cubic Y2O3, Ca at the Y position next to Al at the Y position (CaY–AlY), charge -1, on the Y site with 6 O at 2.25 to 2.33 Å, atom: Al with 4 O at 1.85 to 1.88 Å, part of the defect
functional: HSE06 ΔSCF on r2SCAN geometries
remark: such values missed their lab check, which had only other elements
core-level Al 2p binding-energy shift (relative to Al on Y's site at charge 0): -0.40 eV

AlN, Ga at the Al position next to C at the N position (GaAl–CN), charge -1, atom: Al with 1 C at 1.89 Å and 3 N at 1.91 to 1.92 Å, 1.9 Å from the defect
functional: r2SCAN ΔSCF
remark: such values missed their lab check, which had only other elements
core-level Al 2p binding-energy shift (relative to the perfect crystal): -1.27 eV
initial-state part of the Al 2p shift (relative to the perfect crystal): -1.13 eV
final-state (screening) part of the Al 2p shift (relative to the perfect crystal): -0.14 eV

sinoite (Si2N2O), O-on-N antisite defect next to Al at the Si position (ON–AlSi), charge 0, atom: Al with 2 O at 1.69 to 1.88 Å and 2 N at 1.80 to 1.81 Å, part of the defect
functional: r2SCAN ΔSCF
remark: such values missed their lab check, which had only other elements
core-level Al 2p binding-energy shift (relative to Al on Si's site at charge -1): 1.57 eV
initial-state part of the Al 2p shift (relative to Al on Si's site at charge -1): 1.47 eV
final-state (screening) part of the Al 2p shift (relative to Al on Si's site at charge -1): 0.10 eV

amorphous Al2O3 on amorphous InGa3Zn2O8, Al atom (bonded to 4 O at 1.73 to 1.80 Å; 3.4 Å from the defect's centre; 2.3 Å into the amorphous Al2O3 from the interface) at an O vacancy (charge +2; 1.2 Å into the amorphous Al2O3 from the interface) in a stack
functional: r2SCAN ΔSCF on HSE06 geometries
remark: atoms' shifts narrowly missed their lab check; one small model of the interface; includes a wider rearrangement of the stack; atoms move off their sites; the frozen core made Al's shifts 12% off in test molecules
core-level Al 2p binding-energy shift (relative to the same atom without the defect): 0.95 eV

Al2O3 on 4H-SiC(0001), Al atom (bonded to 4 O at 1.71 to 1.78 Å; 3.0 Å from the defect's centre; 5.8 Å into the amorphous Al2O3 from the interface at the Si face (0001) of 4H-SiC) at an O vacancy (charge +2; 2.9 Å into the amorphous Al2O3 from the interface at the Si face (0001) of 4H-SiC) in a stack
functional: PBEsol ΔSCF on HSE06 geometries
remark: atoms' shifts narrowly missed their lab check; one small model of the interface; includes a wider rearrangement of the stack; atoms move off their sites; the frozen core made Al's shifts 12% off in test molecules
core-level Al 2p binding-energy shift (relative to the mean line inside the amorphous Al2O3 without the defect): 0.21 eV
initial-state part of the Al 2p shift (relative to the mean line inside the amorphous Al2O3 without the defect): 0.13 eV
final-state (screening) part of the Al 2p shift (relative to the mean line inside the amorphous Al2O3 without the defect): 0.08 eV

Al2O3/Al0.25Ga0.75N(0001) interface, Al atom (bonded to 4 O at 1.77 to 1.90 Å and 1 F at 1.96 Å; bonded to the added F; 1.8 Å into the amorphous Al2O3 from the interface at the Ga face (0001) of Al0.25Ga0.75N) at a Ga dangling bond (backed by three N) with added F (charge 0; 0.2 Å into the Al0.25Ga0.75N from the interface at the Ga face (0001) of Al0.25Ga0.75N) in a stack
functional: HSE06 ΔSCF
remark: atoms' shifts narrowly missed their lab check; one small model of the interface; the glass has partly ordered; the frozen core made Al's shifts 12% off in test molecules; includes this model's interface dipole
core-level Al 2p binding-energy shift (relative to the mean line inside the Al0.25Ga0.75N without the defect): 1.22 eV

alpha-Al2O3 (R-3c), Si at the Al position next to C at the O position (SiAl–CO), charge -3, atom: Al with 5 O at 1.77 to 2.22 Å and 1 C at 1.89 Å, 1.9 Å from the defect
functional: HSE06 ΔSCF on r2SCAN geometries
remark: such values missed their lab check, which had only other elements
core-level Al 2p binding-energy shift (relative to the perfect crystal): -2.53 eV

Al2O3 on arsenic-terminated (001) In0.5Ga0.5As, Al atom (bonded to 1 F at 1.77 Å, 4 O at 1.94 to 2.29 Å and 1 As at 2.58 Å; bonded to the added F; 1.3 Å into the amorphous Al2O3 from the interface) at an As dangling bond (backed by one Al, one Ga and one In) with added F (charge -2; 0.1 Å into the In0.5Ga0.5As from the interface) in a stack
functional: r2SCAN ΔSCF on HSE06 geometries
remark: atoms' shifts narrowly missed their lab check; one small model of the interface; the alloy is an ordered stand-in; the passivant doesn't stay bonded at the defect; the defect has rebonded away from its first site; the frozen core made Al's shifts 12% off in test molecules
core-level Al 2p binding-energy shift (relative to the same atom without the defect): -0.66 eV

amorphous Al2O3 between W(110) electrodes with 6.2 more O per nm², Al atom (bonded to 5 O at 1.81 to 1.94 Å; 2.3 Å from the defect's centre; 3.4 Å into the amorphous Al2O3 from the electrode's outer plane) at an O vacancy (3.8 Å into the amorphous Al2O3 from the electrode's outer plane) in a stack
functional: LAK ΔSCF on r2SCAN geometries
remark: atoms' shifts narrowly missed their lab check; one small model of the interface; the stack has a lower, rebuilt form; includes a wider rearrangement of the stack; a lower structure may be missing; a final state screened by an electron from the metal, up to 1 eV under the poorly screened one; the frozen core made Al's shifts 12% off in test molecules
core-level Al 2p binding-energy shift (relative to the same atom without the defect): 0.45 eV

Al2O3 on SiO2 (both amorphous), Al atom (bonded to 4 O at 1.71 to 1.83 Å; 3.0 Å from the defect's centre; 5.4 Å into the amorphous Al2O3 from the interface) at an O vacancy (charge 0; 5.2 Å into the amorphous Al2O3 from the interface) in a stack
functional: r2SCAN ΔSCF on HSE06 geometries
remark: atoms' shifts narrowly missed their lab check; one small model of the interface; the frozen core made Al's shifts 12% off in test molecules
core-level Al 2p binding-energy shift (relative to the same atom without the defect): -0.22 eV

GaN, Ca at the Ga position next to Al at the Ga position (CaGa–AlGa), charge -1, atom: Al with 4 N at 1.83 to 1.91 Å, part of the defect
functional: HSE06 ΔSCF on r2SCAN geometries
remark: such values missed their lab check, which had only other elements
core-level Al 2p binding-energy shift (relative to Al on Ga's site at charge 0): -0.59 eV

AlAs, Si at the Al position next to C at the As position (SiAl–CAs), charge 0, atom: Al with 1 C at 2.08 Å and 3 As at 2.51 to 2.54 Å, 2.1 Å from the defect
functional: HSE06 ΔSCF on r2SCAN geometries
remark: such values missed their lab check, which had only other elements; one k-point can split like atoms by about 0.3 eV
core-level Al 2p binding-energy shift (relative to the perfect crystal): 0.19 eV

Al2O3 on Ge(001), Al atom (bonded to 5 O at 1.79 to 1.98 Å; 3.4 Å from the defect's centre; 2.9 Å into the amorphous Al2O3 from the interface) at a Ge dangling bond (backed by three Ge) (charge +1; 0.3 Å into the Ge from the interface) in a stack
functional: PBEsol ΔSCF on HSE06 geometries
remark: atoms' shifts narrowly missed their lab check; one small model of the interface; includes a wider rearrangement of the stack; the frozen core made Al's shifts 12% off in test molecules
core-level Al 2p binding-energy shift (relative to the mean line inside the amorphous Al2O3 without the defect): 0.45 eV
initial-state part of the Al 2p shift (relative to the mean line inside the amorphous Al2O3 without the defect): 0.72 eV
final-state (screening) part of the Al 2p shift (relative to the mean line inside the amorphous Al2O3 without the defect): -0.27 eV

ZrO2 on Al2O3 (both amorphous), Al atom (bonded to 5 O at 1.83 to 2.03 Å; 1.8 Å from the defect's centre; 1.7 Å into the amorphous Al2O3 from the interface) at an O vacancy (charge +2; 0.1 Å into the amorphous Al2O3 from the interface) in a stack
functional: r2SCAN ΔSCF on HSE06 geometries
remark: atoms' shifts narrowly missed their lab check; one small model of the interface; includes a wider rearrangement of the stack; atoms move off their sites; the defect has rebonded away from its first site; the frozen core made Al's shifts 12% off in test molecules
core-level Al 2p binding-energy shift (relative to the same atom without the defect): 0.66 eV

Si, Ni in an interstitial position next to substitutional Al (Ni_{i}–Al_{Si}), charge -1, atom: Al with 4 Si at 2.38 to 2.48 Å and 1 Ni at 2.39 Å, part of the defect
functional: PBEsol ΔSCF on r2SCAN geometries
remark: such values missed their lab check, which had only other elements; one k-point can split like atoms by about 0.3 eV
core-level Al 2p binding-energy shift (relative to Al on Si's site at charge -1): 0.10 eV

amorphous Al2O3 on amorphous InGaZnO4, Al atom (bonded to 4 O at 1.76 to 1.86 Å and 1 F at 1.91 Å; bonded to the added F; 0.2 Å into the amorphous InGaZnO4 from the interface) at an O vacancy with added F (charge +1; 0.7 Å into the amorphous Al2O3 from the interface) in a stack
functional: PBEsol ΔSCF on HSE06 geometries
remark: atoms' shifts narrowly missed their lab check; one small model of the interface; includes a wider rearrangement of the stack; the frozen core made Al's shifts 12% off in test molecules; the band offset between the layers probably has the wrong sign
core-level Al 2p binding-energy shift (relative to the mean line inside the amorphous Al2O3 without the defect): 0.00 eV
initial-state part of the Al 2p shift (relative to the mean line inside the amorphous Al2O3 without the defect): 0.13 eV
final-state (screening) part of the Al 2p shift (relative to the mean line inside the amorphous Al2O3 without the defect): -0.13 eV

SiO2 on the polar faces of Al0.25Ga0.75N, Al atom (bonded to 4 N at 1.80 to 1.91 Å; 1.8 Å from the defect's centre; 1.4 Å into the Al0.25Ga0.75N from the interface at the N face (000-1) of Al0.25Ga0.75N) at an N dangling bond (backed by two Al and one Ga) (charge -1; 1.1 Å into the Al0.25Ga0.75N from the interface at the N face (000-1) of Al0.25Ga0.75N) in a stack
functional: HSE06 ΔSCF
remark: atoms' shifts narrowly missed their lab check; one small model of the interface; the frozen core made Al's shifts 12% off in test molecules
core-level Al 2p binding-energy shift (relative to the same atom without the defect): -1.09 eV

hexagonal BN, C at the N position next to Al at the B position (CN–AlB), at the measured lattice, charge +1, atom: Al with 3 N at 1.78 to 1.98 Å and 1 C at 1.91 Å, part of the defect
functional: HSE06 ΔSCF on r2SCAN geometries
remark: such values missed their lab check, which had only other elements
core-level Al 2p binding-energy shift (relative to Al on B's site at charge 0): 1.50 eV

4H-SiC (P6_3mc), Ti at the Si position next to Al at the Si position (TiSi–AlSi), 4H polytype, charge -1, on the Si site with 4 C at 1.89 to 1.90 Å and the Si site with 4 C at 1.88 to 1.89 Å, atom: Al with 4 C at 1.97 to 1.98 Å, part of the defect
functional: PBEsol ΔSCF on r2SCAN geometries
remark: such values missed their lab check, which had only other elements
core-level Al 2p binding-energy shift (relative to Al on Si's site at charge -1): 0.08 eV

a-Al2O3 on monolayer WSe2, Al atom (bonded to 4 O at 1.71 to 1.89 Å; 1.7 Å from the defect's centre; 2.0 Å into the amorphous Al2O3 from the interface) at an O dangling bond (backed by two Al) (charge -1; 1.3 Å into the amorphous Al2O3 from the interface) in a stack
functional: r2SCAN ΔSCF on HSE06+D3(BJ) geometries
remark: atoms' shifts narrowly missed their lab check; one small model of the interface; the frozen core made Al's shifts 12% off in test molecules
core-level Al 2p binding-energy shift (relative to the mean line inside the amorphous Al2O3 without the defect): -0.68 eV

amorphous Al2O3 sandwiched between Mo(110) electrodes with 6.2 additional O atoms/nm², Al atom (bonded to 5 O at 1.81 to 1.94 Å; bonded to the added O; 2.6 Å into the amorphous Al2O3 from the electrode's outer plane) at interstitial O (1.1 Å outside the electrode's outer plane) in a stack
functional: r2SCAN ΔSCF
remark: atoms' shifts narrowly missed their lab check; one small model of the interface; the stack has a lower, rebuilt form; the frozen core made Al's shifts 12% off in test molecules
core-level Al 2p binding-energy shift (relative to the same atom without the defect): -0.03 eV

β-Ga2O3(-201) capped with amorphous Al2O3, Al atom (bonded to 3 O at 1.75 to 1.77 Å and 1 H at 1.75 Å; bonded to the added H; 0.5 Å into the amorphous Al2O3 from the interface) at an O vacancy with added H (charge +1; 0.9 Å into the amorphous Al2O3 from the interface) in a stack
functional: PBEsol ΔSCF on HSE06 geometries
remark: atoms' shifts narrowly missed their lab check; one small model of the interface; the glass has partly ordered; the frozen core made Al's shifts 12% off in test molecules
core-level Al 2p binding-energy shift (relative to the same atom without the defect): 0.59 eV
initial-state part of the Al 2p shift (relative to the same atom without the defect): 0.80 eV
final-state (screening) part of the Al 2p shift (relative to the same atom without the defect): -0.21 eV

MgO, Na at the Mg position next to Al at the Mg position (NaMg–AlMg), charge 0, atom: Al with 6 O at 1.94 to 2.01 Å, part of the defect
functional: HSE06 ΔSCF on r2SCAN geometries
remark: such values missed their lab check, which had only other elements
core-level Al 2p binding-energy shift (relative to Al on Mg's site at charge +1): -0.41 eV